First-principles data

Task: estimate the HSE06 result for MgIrCuAl [F4̄3m, No. 216] (remark: without LO-TO splitting).
Answer: highest phonon wavenumber at q = 0 (without LO–TO splitting) 336 cm^-1

Task: estimate the PBEsol+DMFT result for CaCrMnP₂ [I4̄m2, No. 119].
Answer: largest paramagnetic-state d-shell local moment at long times 1.538 μB, maximum short-time (τ = 0) d-shell moment 2.363 μB and ratio of the quasiparticle effective mass to the band mass 3.022

Q: What does PBEsol give for Sc₂ZrN [Immm, No. 71]?
A: The volume is 17.7 Å³ per atom.

Task: estimate the r2SCAN result for AgInSTe [I2₁2₁2₁, No. 24].
Answer: lowest ω_opt(Γ) (< 0 if imaginary) 17.25 cm^-1, orientation-averaged phonon thermal conductivity at 300 K 0.755 W/(m K) and mean κ_lat of the monoisotopic crystal at T = 300 K 0.756 W/(m K)

Task: estimate the PET-MAD-S 1.6 (machine-learned potential) result for TiRh₇ [Fm3̄m, No. 225] (+2% biaxial strain in the (001) plane) (remark: without LO-TO splitting).
Answer: highest phonon wavenumber at q = 0 (without LO–TO splitting) 240 cm^-1

Q: What does r2SCAN+D3(BJ) give for Mo2ReSSe5 [Cm] (-2.4% biaxial strain in the (001) plane, other dimensions held)?
A: The mean nearest-neighbour distance is 2.445 Å, the d_min(S–first shell) is 2.354 Å and the distance from sulfur to the furthest atom in its first coordination sphere is 2.379 Å.

Task: estimate the optB86b-vdW result for Ba₂PdGe [R3m, No. 160].
Answer: calculated band-gap energy 0.00 eV

Q: What does r2SCAN give for K₄ZnSb₂ [R3̄m, No. 166] (+2% biaxial strain in the (10-10) plane, other dimensions held)?
A: The strain energy is 3.649 meV/atom and the average in-plane normal stress (+ tensile, − compressive) is 0.651 GPa.